Computed values

We ran HSE06 hybrid DFT on an N vacancy near the interface of SiO2 on GaN(1-100) (1.7 Å into the GaN from interface 1, at a site bonded to 4 Ga) (remark: one site in one model; the defect moves or rebonds away from this site; includes a wider rearrangement of the stack; its rebonding leaves an atom further out short of a bond; this method missed its lab check) and found that its effective correlation energy U (charge +2) is 0.17 eV. When an O vacancy near the interface of Al2SiO5 on GaN(0001) (2.6 Å into the amorphous Al2SiO5 from interface 1, the Ga face, (0001), of GaN against Al2SiO5, at a site bonded to 2 Si) is calculated with TASK (remark: one site in one model; a nearby site is lower; a lower state of another sort isn't counted; includes a wider rearrangement of the stack; not converged with the cell's size; a lower structure may be missing; the same calculation in HSE06 missed its lab check), the effective correlation energy U (charge +1) is -0.70 eV. We ran HISS on interstitial C near the interface of SiO2 on 4H-SiC(1-100) (1.0 Å into the amorphous SiO2 from interface 2, bonded to 1 C + 1 O at charge +2, bonded to 1 C + 1 O + 1 Si at charge -2) (remark: one site in one model; includes a wider rearrangement of the stack; the defect moves or rebonds away from this site; not converged with the cell's size; the same calculation in HSE06 missed its lab check) and found that its effective correlation energy U (charge +1) is -0.11 eV, its effective correlation energy U (charge 0) is 3.98 eV and its effective correlation energy U (charge -1) is 0.27 eV. We ran HISS on HfO$_{2}$/GaAs(110) with Ga_As near the interface (interface 1, upper (110) surface of GaAs adjoining HfO$_{2}$: site 1.1 Å within GaAs, bonded to 3 Ga + 1 Hf) (remark: one site in one model; the same calculation in HSE06 missed its lab check) and found that its effective correlation energy U (charge +1) is 0.05 eV.